Computed values

Q: What does r²SCAN on HSE06 geometries give for Be on Ga's site next to a vacancy of Ga in wurtzite GaN (P63mc) (charge -2, spin 1, about C1 symmetry, nucleus: Ga with 4 N at 1.92 to 1.95 Å, 3.94 Å from the atom with the most spin) (remark: the isotropic part lacks core polarization; in a test radical the isotropic part was over 25% off the all-electron value)?
A: The gallium-69 contact hyperfine constant is -49.6 MHz and the b(⁶⁹Ga) (axial hf term, A∥ = a + 2b) is 1.53 MHz.